According to GGA-PBEsol, orthorhombic perovskite ScVO₃ (-0.5% strain applied along the [010] axis) has a theoretical energy gap of 0.0 eV.
According to r²SCAN+D4, triclinic C₈H₈N₁₈O₈ [P1̄, no. 2] (+2% (001) biaxial strain, out-of-plane dimension fixed) has a theoretical energy gap of 2.0 eV.
At the r2SCAN meta-GGA level, Ga3N2As [R32] shows a theoretical energy gap of 1.9 eV.
At the HSE06 hybrid DFT level, Sc6Al2O [Fm-3m] shows a theoretical energy gap of 0.0 eV.
At the evGW@r²SCAN level, C4H12I4N2 [P-1] shows a theoretical energy gap of 4.5 eV.
According to HSE06+D3, trigonal Hf₄SnS₆Se₄ [P3m1, no. 156] (P = 0.5 GPa) has a theoretical energy gap of 1.3 eV.
At the HSE06 hybrid DFT level, arsenopyrite-type RhSb₂ (uniaxially strained by +2.4% along [100], zero transverse strain) shows a theoretical energy gap of 0.0 eV.
According to GGA-PBEsol, rhombohedral IrPd₂AgO₆ [R3, no. 146] has a theoretical energy gap of 0.0 eV.
According to HSEsol, Na6Si2O7 [P2/c] has a theoretical energy gap of 5.0 eV.
According to GGA-PBEsol, monoclinic Sr₄Ru₂CoNiSi₄ [C2, no. 5] has a theoretical energy gap of 0.0 eV.
According to HSEsol, monoclinic CoMnVS₄ [Cm, no. 8] (magnetic ordering: UUD) has a theoretical energy gap of 0.0 eV.
According to HSE06 hybrid DFT, CePt4In [F-43m] (+2% biaxial strain in the (001) plane) has a theoretical energy gap of 0.0 eV. Measurements on unstrained CePt4In (cubic, F-43m) find a band gap of 0 eV (a metal, no gap).
According to HSE06 hybrid DFT, cubic TiNi₄Au [F4̄3m, no. 216] (P = 10 GPa) has a theoretical energy gap of 0.0 eV.
At the optB88-vdW level, rhombohedral Ta₇Ag₆ [R3̄m, no. 166] shows a theoretical energy gap of 0.0 eV.
At the vdW-DF3-opt2 level, orthorhombic Sc₄CoCu₃ [Pmm2, no. 25] shows a theoretical energy gap of 0.0 eV.
At the HISS level, C10H24N2NiO6 [C2] shows a theoretical energy gap of 6.4 eV.
At the HISS level, cubic Nb [Fd3̄m, no. 227] shows a theoretical energy gap of 0.0 eV. As measured, Nb (phase not stated) has a band gap of 0 eV (a metal, no gap).
At the r²SCAN+rVV10 level, α-NiMoO4 [C2/m] (+0.8% biaxial strain in the (001) plane) shows a theoretical energy gap of 2.3 eV. Measurements on unstrained NiMoO4 (C2/m) find a band gap of 2.2 eV.
At the HSEsol level, SiGeO4 [P21/c] (on the lattice of TiGeO4) shows a theoretical energy gap of 3.0 eV.
At the r2SCAN meta-GGA level, trigonal Zr₆C [P3̄1m, no. 162] shows a theoretical energy gap of 0.0 eV.
At the AM05 level, tetragonal U₂W [I4/mmm, no. 139] shows a theoretical energy gap of 0.0 eV.
According to BEEF-vdW, rhombohedral Ga₇N₂As₃Sb₂ [R3m, no. 160] (P = 1 GPa) has a theoretical energy gap of 0.0 eV.
At the HSE06 hybrid DFT level, rhombohedral Hf₄Mn₂Fe₃Co₃ [R3̄m, no. 166] shows a theoretical energy gap of 0.0 eV.
According to HSE06+D3(BJ), triclinic C₁₈H₁₂Br₄ [P1̄, no. 2] has a theoretical energy gap of 2.1 eV.